- orthorhombic W3GeSi5 in Fmm2, point defect As_Si (next to 1 Ge, 4 Si and 5 W), 1 in 15: r2SCAN substitution energy 1.28 eV
- tetragonal TiTaSn4 in I4/mcm, point defect Bi_Ta, 1 in 4: r2SCAN+SOC substitution energy 1.53 eV
- rhombohedral Zr2B in R-3m, point defect S_B, 1 in 8: optB88-vdW (remark: doubtful: it includes the strain energy of another functional's geometry) substitution energy 2.01 eV
- A15 triniobium aluminide, point defect Bi_Nb, 1 in 24: OFR2 (remark: doubtful: it includes the strain energy of another functional's geometry) substitution energy 0.58 eV
- rock-salt ZrC in Fm-3m, Co substituting for Zr, 1 in 16: PBEsol substitution energy 5.67 eV
- cubic Sr2RuAlO6 in Fm-3m, point defect Ba_Sr, 1 in 8: PET-OMat-S (machine-learned potential) (remark: not the ground state) substitution energy 0.59 eV
- Ta3B4 in Immm, Nb substituting for Ta (12-fold site), 1 in 15: HSE06 substitution energy -0.18 eV
- tetragonal Ta2Co in I4/mcm, point defect Nb_Ta, 1 in 16: HSE06 substitution energy 0.13 eV
- W2SSe3 in Pmm2, As substituting for Se (site 1 of 3), 1 in 12: LDA (remark: doubtful: it includes the strain energy of another functional's geometry) substitution energy 1.64 eV
- CuTa2O6 in Immm, Li substituting for Cu (site 2 of 2), 1 in 4: MACE-MPA-0 (machine-learned potential) substitution energy -2.66 eV
- tetragonal Y5CuTe4 in I4/m, point defect Au_Cu, 1 in 4: r2SCAN substitution energy -1.59 eV
- rhombohedral Hf3NbN4 in R-3m, point defect Bi_Nb, 1 in 4: PBEsol substitution energy 6.52 eV
- tetragonal Sc4AuZn3 in P4/mmm, point defect Li_Zn (site 3 of 3), 1 in 12: HSE06 substitution energy 0.90 eV
- D024 TiPd3, point defect Mo_Ti (site 2 of 2), 1 in 12: rev-vdW-DF2 (remark: doubtful: it includes the strain energy of another functional's geometry) substitution energy 3.11 eV
- MoSi2-type Au2Al, point defect Mo_Al, 1 in 9: r2SCAN substitution energy 1.68 eV
- monoclinic VSn3S6Se2 in P2/m, point defect In_Sn (site 2 of 3), 1 in 6: rVV10 substitution energy 0.22 eV